First-principles data

* Al2Se3S2 in Cm, -1% uniaxial strain along [010]: r²SCAN electron effective mass 0.65 m₀
* Na2Ga2SeTe3 in Fmm2, #42, biaxial ε∥ = -1.2%, (010) plane: PBEsol electron effective mass 0.22 m₀
* SrZnSi2O6 in R-3, #148: PBEsol electron effective mass 0.49 m₀
* C24H14N2O2Te2 in P21/c: HSEsol (remark: doubtful) electron effective mass 4.32 m₀
* GaAlN2 in Cm, +1.5% biaxial strain in the (100) plane, other dimensions held: AM05 electron effective mass 0.24 m₀
* NaC9H7O7 in P-1, #2, uniaxial strain ε = -0.5% along [001]: r²SCAN+D3(BJ) (remark: doubtful) electron effective mass 8.79 m₀
* NiSeO3 in Pnma, -1.5% biaxial strain in the (001) plane: PBEsol (remark: not the ground state; doubtful) electron effective mass 1.89 m₀
* C20H13Br2N in P-1, #2: r²SCAN+D3(BJ) (remark: doubtful) electron effective mass 5.35 m₀
* BaCF in C2/m, #12, +4.5% shear deformation between [100] and [010]: mBJ electron effective mass 1.13 m₀
* strontium indate in C2/m, #12: LDA electron effective mass 0.21 m₀
* Zn2Cd3S3Se2 in R3m, #160: PBEsol electron effective mass 0.09 m₀
* BaYLiSSe2 in Cmcm: PBEsol electron effective mass 0.43 m₀
* orthorhombic tantalum(V) nitride, uniaxial strain ε = -1.5% along [100]: PBEsol electron effective mass 0.39 m₀
* lithium calcium silver chloride (LiCa2AgCl6) in R3, #146, under 2 GPa: N12 electron effective mass 0.57 m₀
* Cd4In2AsPN8 in Pm, #6: r²SCAN electron effective mass 0.14 m₀
* lead tin magnesium telluride (Pb3SnMgTe5) in R3m, #160, uniaxial strain ε = -2% along [11-20]: vdW-DF2 electron effective mass 0.21 m₀
* SrAg2SiS3Se in P1, #1: HSE06 electron effective mass 0.24 m₀
* thallium tin bromide (Tl2SnBr6) in Fm-3m, #225: r²SCAN electron effective mass 0.32 m₀
* gold tantalum bromide (AuTaBr6) in R-3, #148, under 2 GPa: mTASK electron effective mass 0.77 m₀
* Cd3GeS3Te in Amm2, #38, biaxial ε∥ = -3%, (001) plane: r²SCAN electron effective mass 0.38 m₀
* calcium hafnium nitride (CaHfN2) in P4/nmm, #129: HSE06 (remark: doubtful) electron effective mass 0.35 m₀
* potassium magnesium copper sulfide (KMgCuS2) in P2/c, #13: HLE16 electron effective mass 0.74 m₀
* C6H2B2Cl2O4 in P-1, at 2 GPa: rVV10 electron effective mass 1.48 m₀
* magnesium manganese tin oxide (MgMn2SnO6) in R3, #146: r²SCAN (remark: doubtful: the gap is so narrow that the bands may be inverted) electron effective mass 0.82 m₀